DFT results

* HfCp2Cl2 adsorbed on Ru(0001), with a quarter layer of O in hcp hollows (2×2), adsorbed as the whole molecule, 0.99 per square nanometre: r²SCAN+rVV10 shortest bond from adsorbate Cl to surface Ru 2.48 Å, shortest bond from adsorbate Hf to surface O 2.13 Å, largest adsorption-induced change in Hf-Cl bond length 0.300 Å, largest adsorption-induced change in Hf-C bond length 0.125 Å, maximum adsorption-induced C–C bond length change -0.018 Å